crystal, symmetry, system, method, remark, result, lab value
orthorhombic zirconium tungstate phosphate, -, antisite W on the Zr sublattice, HSE06, -, (2+/+) double donor level above the valence band 2.40 eV; (2+/+) double donor level below the conduction band 2.87 eV; (+/0) donor level above the valence band 3.43 eV; (+/0) donor level below the conduction band 1.84 eV; (0/-) acceptor level above the valence band 4.45 eV; (0/-) acceptor level below the conduction band 0.82 eV, -
ilmenite-type CuVO3, R-3, interstitial Cu, r2SCAN with HSE06 band edges, -, unpaired electron count at charge +1 0.00; unpaired electron count at charge 0 1, -
(100) BiCuPdS₃ surface, No. 19, "top layer Bi, then a half-occupied layer of S, Bi, Cu, 2 Pd, Cu and 6 S, from the bulk band edges", r2SCAN, -, valence band maximum below the vacuum level 4.01 eV, -
CaSnTeO₆, No. 163, -, r2SCAN, -, NN Te–O separation 1.93 Å; NN Sn–O separation 2.07 Å; NN Ca–O separation 2.40 Å, -
tristrontium silicate (Sr₃SiO₅), No. 130, "(001)-oriented surface, top layer a half-occupied layer of Sr, then O, from the bulk band edges", HSE06, -, valence band maximum below the vacuum level 2.82 eV, -
β-Si3N4, P63/m, Ge on Si's site next to Ge on Si's site, HSE06, Ge_Si–Ge_Si(-4) has rearranged away from the named sites; Ge_Si–Ge_Si(-4) may not be converged; some electrons of Ge_Si–Ge_Si(-4) may be the host's own, spin magnetic moment in the -4 charge state 0 μ_B, -
potassium hexafluorotitanate(IV) (K₂TiF₆), No. 164, "(0001)-oriented surface, top layer K, then 3 F, from the bulk band edges", HSE06, -, electron affinity (EA) 2.46 eV, -
Cu0.492Al0.508, Fm-3m, random alloy, r2SCAN, -, atomic volume 13.3 Å³ per atom, -
tungsten diselenide (WSe₂), No. 186, "(0001)-oriented surface, top layer Se, then W, Se and Se, from the bulk band edges", r2SCAN+rVV10, -, electron affinity (EA) 3.93 eV, WSe2 (P63/mmc): electron affinity 4 eV (n-type)
La3CuSnSe7, P63, "F on Se's site, site 6c at 0.1 0.25 0.47", r2SCAN+rVV10 with HSE06 band edges, -, (+/-) transition level above the valence band 1.76 eV; (+/-) transition level below the conduction band 0.42 eV, -
Au₃ScO₆, No. 2, Mg dopant on a Sc site, r2SCAN with HSE06 band edges, further charges may be stable, unpaired electron count at charge 0 1; unpaired electron count at charge -1 0.00, -
defect chalcopyrite HgAl₂Se₄, -, "antisite Hg on the Al sublattice, Wyckoff site 2b, x = 0, y = 0, z = 0.5, growth conditions minimizing the defect formation energy", r2SCAN with HSE06 band edges, further charges may be stable, defect formation energy at the valence band maximum (q = +3) 0.09 eV; defect formation energy at the valence band maximum (q = +1) 0.77 eV; defect formation energy at the valence band maximum (q = 0) 1.11 eV; defect formation energy at the valence band maximum (q = -1) 1.89 eV, -
(101̄0) MnBe₂ surface, No. 194, "top layer Mn₂Be, then Mn₂Be", r2SCAN, -, work function 4.36 eV, -
(010) CsVF₄ surface, No. 13, "top layer Cs, then Cs and 4 F, from the bulk band edges", HSE06, -, electron affinity (EA) 1.00 eV, -
SrMoₓRu₁₋ₓO₃ (x = 0.25), No. 221, random mixed crystal, r2SCAN+U, -, ⟨dNN(Mo–O)⟩ 1.97 Å; ⟨dNN(Ru–O)⟩ 2.00 Å, -
(100) Ti₆Ga₂O surface, No. 225, "top layer Ti₄O, then Ti₂Ga₂, from the bulk band edges", HSE06, -, electron affinity (EA) 3.91 eV, -
w-aluminum nitride, -, W dopant on an Al site, DD-RSH-CAM, -, "zero-phonon line for electron capture in charge state +2 3.88 eV; dFC (electron capture, initial charge state +2) 0.82 eV; avg. phonon energy (e⁻ capture at q = +2) 99 meV; S (Huang–Rhys, lower bound) for e⁻ capture at q = +2 8.3; configuration-coordinate crossing-point barrier for electron capture by the +2 charge state 2.82 eV; emission peak energy for radiative electron capture in charge state +2 3.05 eV", -
ZnMoTeO₆, No. 18, O interstitial, HSE06, -, (2+/+) double donor level above the valence band 0.96 eV; (2+/+) double donor level below the conduction band 3.17 eV; (+/0) donor level above the valence band 1.06 eV; (+/0) donor level below the conduction band 3.07 eV; (0/2-) transition level above the valence band 2.53 eV; (0/2-) transition level below the conduction band 1.60 eV, -
(100) tetragonal tungsten bronze Ba₃Ta₅O₁₅ surface, -, "top layer O (out of TaO₂), then TaO (out of TaO₂) and Ba", r2SCAN, -, Δz of surface O (positive away from the slab center) -0.15 Å, -
La₂Ti₂SiO₉, No. 12, "F dopant on an O site, lattice site 8j, frac. coords. 0.16 0.26 0.48, grown under conditions where the defect forms most readily", r2SCAN with HSE06 band edges, further charges may be stable, defect formation energy at the valence band maximum (q = +1) -3.86 eV, -
BaCuF₆, No. 166, "neutral Cu vacancy, in the copper-rich limit", r2SCAN, "Another defect let the crystal relax to a form that is 7 meV per atom lower, so the crystal may be unstable, though in a metal so small a gain may come from the sampling of k-points", ΔEf without atomic relaxation 10.45 eV; change in total magnetic moment 6.4 μ_B, -
Hg2CdTe3, Cc, "(110) surface, ending in Hg over Te and Cd and, on the other side, ending in Te over Hg, Te, Hg, Te, Hg, Te and Cd", r2SCAN+rVV10, -, avg. surface energy γs 0.38 J m⁻²; mean surface stress (fxx + fyy)/2 (tension positive) 0.1 N/m, -
GeP₂Se₆, No. 146, -, r2SCAN+rVV10, -, out-of-plane distance between a layer's outermost nuclei 3.35 Å; relaxation strain of the exfoliated layer 0.2 %; layer-to-layer distance in the crystal 6.61 Å; minimum interlayer atom–atom distance 3.80 Å, -
CsNbB₂O₆, No. 31, H interstitial, HSE06, -, (+/0) donor level above the valence band 3.89 eV; (+/0) donor level below the conduction band 0.93 eV; (0/-) acceptor level above the valence band 4.21 eV; (0/-) acceptor level below the conduction band 0.61 eV, -